DFT results

1. ZnO, layered hexagonal, buckling suppressed by constraint, Mg dopant on 50% of cation sites, epitaxially strained to the (0001) plane of the wurtzite phase at +1% biaxial strain, single Zn24Mg24O48 SQS: HSE06 on r²SCAN+rVV10 geometries (remark: this method missed its lab check) calculated band gap (counting any defect levels) 3.97 eV
2. t-ZrO2 (space group P42/nmc) co-doped with 3.12% Al and 3.12% Ga on cation sites plus 1.56% compensating V_O per O site, zero pressure, one Zr30AlGaO63 SQS: HSE06 (remark: not checked against measurements) calculated band gap (counting any defect levels) 5.54 eV
3. polar orthorhombic (Pca21) ZrO2 with Sr on 3.12% of the cation sites and Mo on 3.12% of the cation sites, stress-free, one quasi-random Zr30SrMoO64 cell: PBEsol (remark: not checked against measurements) calculated band gap (counting any defect levels) 1.87 eV
4. anatase-phase TiO2 with 1 Mg substituted for Ti and 1 O atom removed in a cell of 12 formula units, most stable configuration found, fully relaxed cell, P1 symmetry: r²SCAN+rVV10 (remark: not checked against measurements) calculated band gap 3.00 eV
5. Zn-Hf co-doped h-BN-like AlN (8.33% Zn, 8.33% Hf of cation sites), constrained to be planar, zero pressure, one Al40Zn4Hf4N48 SQS: LDA (remark: the same calculation in HSE06 missed its lab check) calculated band gap (counting any defect levels) 2.35 eV
6. antiparallel PtSe2 homobilayer with the stacking sequence AbC AcB, -4% in-plane biaxial strain, sites labeled bottom to top, uppercase for anions and lowercase for cations: LDA (remark: not checked against measurements) calculated band gap 0.45 eV
7. polar orthorhombic (Pca21) ZrO2 with Ti on 6.25% of the cation sites, -3% biaxial strain relative to the polar phase's (111) plane, lowest-energy orientation for this phase, one Zr30Ti2O64 SQS cell: r²SCAN+rVV10 (remark: not checked against measurements) calculated band gap (counting any defect levels) 3.50 eV
8. wurtzite AlN with Hf on 6.25% of the cation sites and compensating vacancies on 2.08% of the cation sites, (0001) film at +1% biaxial strain, one quasi-random Al44Hf3N48 cell: HSE06 on r²SCAN+rVV10 geometries (remark: this method missed its lab check) calculated band gap (counting any defect levels) 3.86 eV
9. wurtzite AlN with Sc on 50% of the cation sites, with the dopants filling adjacent basal planes in turn, stress-free, Al24Sc24N48 cell: HSE06 on r²SCAN+rVV10 geometries (remark: this method missed its lab check) calculated band gap (counting any defect levels) 4.39 eV
10. ZrO2 (polar orthorhombic, No. 29) doped with Lu and Ta on 12.5% and 12.5% of the cation sites respectively, zero stress, single Zr24Lu4Ta4O64 SQS, homogeneous polarization switching via the tetragonal phase: HSE06 on r²SCAN+rVV10 geometries calculated band gap (at the transition state) 5.31 eV
11. the 180° domain wall on (010) in polar orthorhombic (Pca21) ZrO2, with the tetragonal pattern kept and the polar layers shifted by half a cell, strained across the polar axis by +1.5% along a and 0% along b: HSE06 on r²SCAN+rVV10 geometries (remark: not checked against measurements) calculated band gap (of a single domain, on the supercell's k-mesh) 5.50 eV, calculated band gap (with the walls, on the supercell's k-mesh) 5.48 eV, valence-band edge shift with respect to the single domain 0.04 eV, conduction band minimum relative to that of a single domain 0.02 eV
12. non-polar orthorhombic (Pbcn) Hf0.5Zr0.5O2, stress-free, one quasi-random Hf16Zr16O64 cell: HSE06 on r²SCAN+rVV10 geometries calculated band gap 6.30 eV
13. polar Pca2₁ phase of HfO2 with 9.38 cat.% Sr and compensating vacancies on 4.69% of O sites, zero pressure, one Hf29Sr3O61 SQS: HSE06 (remark: not checked against measurements; the polar phase is strongly distorted) calculated band gap (counting any defect levels) 5.58 eV
14. Ca-doped m-Hf0.5Zr0.5O2 (P21/c), 6.25 cat% Ca, with 3.12% compensating O vacancies, +2% biaxial strain relative to the polar phase's (111) plane, lowest-energy orientation for this phase, one Hf15Zr15Ca2O62 SQS cell: r2SCAN (remark: not checked against measurements) calculated band gap (counting any defect levels) 4.22 eV
15. non-polar orthorhombic (Pbcn) HfO2 with N on 6.25% of the anion sites and compensating vacancies on 3.12% of the O sites, no applied stress or strain, modeled with a Hf32O58N4 cell: HSE06 on r²SCAN+rVV10 geometries (remark: not checked against measurements) calculated band gap (counting any defect levels) 4.42 eV
16. monoclinic (P21/c) Hf0.5Zr0.5O2 with Y on 6.25% of the cation sites and compensating vacancies on 1.56% of the O sites, clamped to the polar phase's (001) plane at +1% biaxial strain, in its own lowest orientation, one quasi-random Hf15Zr15Y2O63 cell: LDA (remark: not checked against measurements) calculated band gap (counting any defect levels) 3.69 eV
17. wurtzite AlN:Ge with 18.8% cation-site substitution and 6.25% of cation sites vacant for charge compensation, zero pressure, one Al36Ge9N48 SQS: HSE06 on r²SCAN+rVV10 geometries (remark: this method missed its lab check) calculated band gap (counting any defect levels) 3.82 eV
18. wurtzite GaN:Si with 12.5% cation-site substitution and 4.17% of cation sites vacant for charge compensation, zero pressure, one Ga40Si6N48 SQS: PBEsol (remark: the same calculation in HSE06 missed its lab check) calculated band gap (counting any defect levels) 1.17 eV
19. ZB AlN containing 25% zinc and 8.33% tungsten (cation basis), zero pressure, one Al32Zn12W4N48 SQS: LDA (remark: the same calculation in HSE06 missed its lab check) calculated band gap (counting any defect levels) 0.89 eV
20. P21/c HfO2, epitaxially strained to the (001) plane of the polar phase at +3% biaxial strain, in its own lowest-energy orientation: HSE06 on r²SCAN+rVV10 geometries (remark: not checked against measurements) calculated band gap 5.70 eV
21. (Ga + Ta)-doped rutile TiO2 (8-f.u. cell, Ti sites substituted with 1 Ga and 1 Ta), energetically most favorable arrangement found, stress-free monoclinic cell (Cm): HSE06 on r²SCAN+rVV10 geometries (remark: not checked against measurements) calculated band gap 3.60 eV
22. anatase (TiO2)_8 containing 4 substitutional Ce at Ti positions, single quasirandom supercell with P21 symmetry at zero stress: DD-PBE0 on r²SCAN+rVV10 geometries (remark: not checked against measurements; the anatase cell is probably only metastable; the anatase cell is partly reconstructed) calculated band gap 3.32 eV
23. wurtzite GaN with In on 33.3% of the cation sites, (0001) film at +1% biaxial strain, one quasi-random Ga32In16N48 cell: PBEsol (remark: the same calculation in HSE06 missed its lab check) calculated band gap (counting any defect levels) 0.88 eV
24. NaCl-type OSr: r²SCAN+rVV10 (remark: this method missed its lab check) calculated band gap 3.75 eV; vs experiment: band gap = 5.7 eV